Q: What does HSE06 (partly with r²SCAN force constants) + T-matrix and Boltzmann transport give for Si on Sb's site in zinc-blende GaSb in F-43m (charge -1, no free-carrier scattering, 1e20 defects/cm³) (remark: the same calculation in r2SCAN missed its lab check on dopants that give free carriers; the defect's scattering is probably a little low)?
A: The phonon heat conductivity at a temperature of 200 K is 42.5 W/m·K, the phonon heat conductivity at a temperature of 400 K is 22.8 W/m·K and the phonon heat conductivity at a temperature of 600 K is 15.2 W/m·K.

Q: What does HSE06 (partly with r²SCAN force constants) + T-matrix and Boltzmann transport give for substitutional N on the O site in monoclinic Ga₂O₃ (3-coordinated O site shared by two Ga tetrahedra, net charge +1, nitrogen shifted off the lattice site, phonon–carrier scattering omitted, N_defect = 1×10^20 cm^-3, orientation-averaged) (remark: the same calculation in r2SCAN missed its lab check on dopants that give free carriers; the defect's scattering is probably a little low)?
A: The phonon heat conductivity at a temperature of 200 K is 23.5 W/m·K, the phonon heat conductivity at a temperature of 400 K is 10.9 W/m·K and the phonon heat conductivity at a temperature of 600 K is 7.21 W/m·K.

Q: What does r²SCAN + T-matrix and Boltzmann transport give for substitutional C on the Al site in B3 AlP (defects of charge +1 at 1 × 10²⁰ cm⁻³, no scattering by free electrons or holes) (remark: this method missed its lab check on dopants that give free carriers; the defect's scattering is probably a little low)?
A: The phonon heat conductivity at a temperature of 200 K is 99.1 W/m·K, the phonon heat conductivity at a temperature of 400 K is 48.7 W/m·K and the phonon heat conductivity at a temperature of 600 K is 33.1 W/m·K.

Q: What does PBEsol (partly with r²SCAN force constants) + T-matrix and Boltzmann transport give for substitutional Sb on the Al site in wurtzite AlN in P6₃mc (isotropic average, with 1e20 neutral defects per cm³) (remark: the same calculation in r2SCAN missed its lab check)?
A: The phonon heat conductivity at a temperature of 200 K is 114 W/m·K, the phonon heat conductivity at a temperature of 400 K is 78.1 W/m·K and the phonon heat conductivity at a temperature of 600 K is 59.6 W/m·K.